First-principles data

Ga2SnTe (space group #122)
functional: r²SCAN+rVV10
lattice thermal conductivity κ_a at 300 K from r2SCAN BTE calculations: 9.71 W/mK
κ_lat,b (300 K, BTE, r2SCAN): 9.71 W/mK
lattice thermal conductivity along [001] at 300 K obtained by solving the BTE with r2SCAN force constants: 8.45 W/mK
mean free path above which phonons carry half of the heat at 300 K (Boltzmann transport, r²SCAN): 146.1 nm
isotopically pure average lattice thermal conductivity at 300 K (r2SCAN, BTE): 9.45 W/mK
fractional four-phonon contribution to the inverse lifetime of heat-carrying phonons at 300 K from Boltzmann transport theory at the r2SCAN level: 13.0 %

fergusonite LaNbO4 (space group #15)
functional: r²SCAN
lattice thermal conductivity κ_a at 300 K from r2SCAN BTE calculations: 2.83 W/mK
κ_lat,b (300 K, BTE, r2SCAN): 2.34 W/mK
lattice thermal conductivity along [001] at 300 K obtained by solving the BTE with r2SCAN force constants: 3.32 W/mK
mean free path above which phonons carry half of the heat at 300 K (Boltzmann transport, r²SCAN): 5.7 nm
isotopically pure average lattice thermal conductivity at 300 K (r2SCAN, BTE): 2.84 W/mK
fractional four-phonon contribution to the inverse lifetime of heat-carrying phonons at 300 K from Boltzmann transport theory at the r2SCAN level: 20.0 %

LiLuTeS (space group P3m1)
functional: r²SCAN+rVV10
lattice thermal conductivity κ_a at 300 K from r2SCAN BTE calculations: 12.44 W/mK
κ_lat,b (300 K, BTE, r2SCAN): 12.44 W/mK
lattice thermal conductivity along [001] at 300 K obtained by solving the BTE with r2SCAN force constants: 4.09 W/mK
mean free path above which phonons carry half of the heat at 300 K (Boltzmann transport, r²SCAN): 65.2 nm
isotopically pure average lattice thermal conductivity at 300 K (r2SCAN, BTE): 9.82 W/mK
fractional four-phonon contribution to the inverse lifetime of heat-carrying phonons at 300 K from Boltzmann transport theory at the r2SCAN level: 14.8 %

BaSrCaP2 (space group #36)
functional: r²SCAN+rVV10
lattice thermal conductivity κ_a at 300 K from r2SCAN BTE calculations: 2.29 W/mK
κ_lat,b (300 K, BTE, r2SCAN): 1.68 W/mK
lattice thermal conductivity along [001] at 300 K obtained by solving the BTE with r2SCAN force constants: 2.02 W/mK
mean free path above which phonons carry half of the heat at 300 K (Boltzmann transport, r²SCAN): 38.5 nm
isotopically pure average lattice thermal conductivity at 300 K (r2SCAN, BTE): 2.00 W/mK
fractional four-phonon contribution to the inverse lifetime of heat-carrying phonons at 300 K from Boltzmann transport theory at the r2SCAN level: 5.5 %

MgAl2GeN4 (space group I-42m)
functional: r²SCAN
lattice thermal conductivity κ_a at 300 K from r2SCAN BTE calculations: 93.58 W/mK
κ_lat,b (300 K, BTE, r2SCAN): 93.58 W/mK
lattice thermal conductivity along [001] at 300 K obtained by solving the BTE with r2SCAN force constants: 89.98 W/mK
mean free path above which phonons carry half of the heat at 300 K (Boltzmann transport, r²SCAN): 192.2 nm
isotopically pure average lattice thermal conductivity at 300 K (r2SCAN, BTE): 104.70 W/mK
fractional four-phonon contribution to the inverse lifetime of heat-carrying phonons at 300 K from Boltzmann transport theory at the r2SCAN level: 1.0 %

ordered In0.5Al0.5O (space group #166)
functional: r²SCAN
remark: without scattering by electrons; metallic, and in good metals electrons carry most of the heat; the lattice part leaves out scattering by electrons, so may be too high
lattice thermal conductivity κ_a at 300 K from r2SCAN BTE calculations: 42.49 W/mK
κ_lat,b (300 K, BTE, r2SCAN): 42.49 W/mK
lattice thermal conductivity along [001] at 300 K obtained by solving the BTE with r2SCAN force constants: 24.46 W/mK
isotopically pure average lattice thermal conductivity at 300 K (r2SCAN, BTE): 36.55 W/mK
LTC in the direction of easiest heat flow at 300 K from the phonon Boltzmann equation at the r2SCAN level: 42.49 W/mK

spinel CdSc2Se4
functional: r²SCAN+rVV10
lattice thermal conductivity κ_a at 300 K from r2SCAN BTE calculations: 4.94 W/mK
κ_lat,b (300 K, BTE, r2SCAN): 4.94 W/mK
lattice thermal conductivity along [001] at 300 K obtained by solving the BTE with r2SCAN force constants: 4.94 W/mK
mean free path above which phonons carry half of the heat at 300 K (Boltzmann transport, r²SCAN): 103.2 nm
isotopically pure average lattice thermal conductivity at 300 K (r2SCAN, BTE): 4.99 W/mK
fractional four-phonon contribution to the inverse lifetime of heat-carrying phonons at 300 K from Boltzmann transport theory at the r2SCAN level: 11.3 %

Sc2SiTe4 (space group #12)
functional: r²SCAN+rVV10
lattice thermal conductivity κ_a at 300 K from r2SCAN BTE calculations: 0.98 W/mK
κ_lat,b (300 K, BTE, r2SCAN): 1.47 W/mK
lattice thermal conductivity along [001] at 300 K obtained by solving the BTE with r2SCAN force constants: 1.08 W/mK
mean free path above which phonons carry half of the heat at 300 K (Boltzmann transport, r²SCAN): 9.5 nm
isotopically pure average lattice thermal conductivity at 300 K (r2SCAN, BTE): 1.18 W/mK
fractional four-phonon contribution to the inverse lifetime of heat-carrying phonons at 300 K from Boltzmann transport theory at the r2SCAN level: 11.0 %

SmGd3Al4O12 (space group #6)
functional: r²SCAN
remark: without scattering by spins
lattice thermal conductivity κ_a at 300 K from r2SCAN BTE calculations: 10.52 W/mK
κ_lat,b (300 K, BTE, r2SCAN): 9.44 W/mK
lattice thermal conductivity along [001] at 300 K obtained by solving the BTE with r2SCAN force constants: 8.81 W/mK
isotopically pure average lattice thermal conductivity at 300 K (r2SCAN, BTE): 9.65 W/mK
LTC in the direction of easiest heat flow at 300 K from the phonon Boltzmann equation at the r2SCAN level: 10.52 W/mK

Ba6HfO8 (space group #225)
functional: r²SCAN
lattice thermal conductivity κ_a at 300 K from r2SCAN BTE calculations: 1.84 W/mK
κ_lat,b (300 K, BTE, r2SCAN): 1.84 W/mK
lattice thermal conductivity along [001] at 300 K obtained by solving the BTE with r2SCAN force constants: 1.84 W/mK
mean free path above which phonons carry half of the heat at 300 K (Boltzmann transport, r²SCAN): 7.0 nm
isotopically pure average lattice thermal conductivity at 300 K (r2SCAN, BTE): 1.84 W/mK
fractional four-phonon contribution to the inverse lifetime of heat-carrying phonons at 300 K from Boltzmann transport theory at the r2SCAN level: 12.9 %

SnSeS (space group #14)
functional: r²SCAN+rVV10
lattice thermal conductivity κ_a at 300 K from r2SCAN BTE calculations: 0.79 W/mK
κ_lat,b (300 K, BTE, r2SCAN): 1.12 W/mK
lattice thermal conductivity along [001] at 300 K obtained by solving the BTE with r2SCAN force constants: 1.80 W/mK
mean free path above which phonons carry half of the heat at 300 K (Boltzmann transport, r²SCAN): 18.1 nm
isotopically pure average lattice thermal conductivity at 300 K (r2SCAN, BTE): 1.25 W/mK
fractional four-phonon contribution to the inverse lifetime of heat-carrying phonons at 300 K from Boltzmann transport theory at the r2SCAN level: 15.4 %

Cu2ZnGeTe2Se2 (space group #5)
functional: r²SCAN+rVV10
lattice thermal conductivity κ_a at 300 K from r2SCAN BTE calculations: 6.76 W/mK
κ_lat,b (300 K, BTE, r2SCAN): 7.11 W/mK
lattice thermal conductivity along [001] at 300 K obtained by solving the BTE with r2SCAN force constants: 7.34 W/mK
mean free path above which phonons carry half of the heat at 300 K (Boltzmann transport, r²SCAN): 134.6 nm
isotopically pure average lattice thermal conductivity at 300 K (r2SCAN, BTE): 7.11 W/mK
fractional four-phonon contribution to the inverse lifetime of heat-carrying phonons at 300 K from Boltzmann transport theory at the r2SCAN level: 13.8 %

perovskite NaSbO3 (space group Pnma)
functional: r²SCAN
lattice thermal conductivity κ_a at 300 K from r2SCAN BTE calculations: 8.03 W/mK
κ_lat,b (300 K, BTE, r2SCAN): 8.12 W/mK
lattice thermal conductivity along [001] at 300 K obtained by solving the BTE with r2SCAN force constants: 8.88 W/mK
mean free path above which phonons carry half of the heat at 300 K (Boltzmann transport, r²SCAN): 28.2 nm
isotopically pure average lattice thermal conductivity at 300 K (r2SCAN, BTE): 8.39 W/mK
fractional four-phonon contribution to the inverse lifetime of heat-carrying phonons at 300 K from Boltzmann transport theory at the r2SCAN level: 12.2 %

AgIn3P2Te2 (space group #115)
functional: r²SCAN
lattice thermal conductivity κ_a at 300 K from r2SCAN BTE calculations: 3.08 W/mK
κ_lat,b (300 K, BTE, r2SCAN): 3.08 W/mK
lattice thermal conductivity along [001] at 300 K obtained by solving the BTE with r2SCAN force constants: 1.35 W/mK
mean free path above which phonons carry half of the heat at 300 K (Boltzmann transport, r²SCAN): 20.8 nm
isotopically pure average lattice thermal conductivity at 300 K (r2SCAN, BTE): 2.51 W/mK
fractional four-phonon contribution to the inverse lifetime of heat-carrying phonons at 300 K from Boltzmann transport theory at the r2SCAN level: 28.5 %

ordered ZnGeAs1.5P0.5 (space group #5)
functional: r²SCAN
lattice thermal conductivity κ_a at 300 K from r2SCAN BTE calculations: 18.57 W/mK
κ_lat,b (300 K, BTE, r2SCAN): 19.67 W/mK
lattice thermal conductivity along [001] at 300 K obtained by solving the BTE with r2SCAN force constants: 18.89 W/mK
mean free path above which phonons carry half of the heat at 300 K (Boltzmann transport, r²SCAN): 220.3 nm
isotopically pure average lattice thermal conductivity at 300 K (r2SCAN, BTE): 19.89 W/mK
fractional four-phonon contribution to the inverse lifetime of heat-carrying phonons at 300 K from Boltzmann transport theory at the r2SCAN level: 8.0 %

Zn2Sn2SbAs3 (space group C2)
functional: r²SCAN+rVV10
lattice thermal conductivity κ_a at 300 K from r2SCAN BTE calculations: 13.38 W/mK
κ_lat,b (300 K, BTE, r2SCAN): 12.46 W/mK
lattice thermal conductivity along [001] at 300 K obtained by solving the BTE with r2SCAN force constants: 13.37 W/mK
mean free path above which phonons carry half of the heat at 300 K (Boltzmann transport, r²SCAN): 216.8 nm
isotopically pure average lattice thermal conductivity at 300 K (r2SCAN, BTE): 13.32 W/mK
fractional four-phonon contribution to the inverse lifetime of heat-carrying phonons at 300 K from Boltzmann transport theory at the r2SCAN level: 10.8 %